Simulation summary

## double perovskite barium magnesium tungstate(111) surface (#225)
r²SCAN results
surface energy: 1.25 J/m²